Computed values

m-hafnium dioxide, interstitial hydrogen neighboring a substitutional tantalum impurity at the hafnium site, charge -1, spin 1/2, about C1 symmetry, nucleus: Ta with 1 H at 1.79 Å and 7 O at 2.07 to 2.31 Å, part of the defect and with the most spin
functional: HSE06
remark: transition-metal guests' couplings missed their lab check; much of the isotropic part may be the PAW potential's error; the PAW potential made test molecules' isotropic parts too large; the orbital term is left out, and may be large; the isotropic part lacks core polarization; in a test radical the isotropic part was over 25% off the all-electron value
isotropic ¹⁸¹Ta hyperfine coupling a: -519 MHz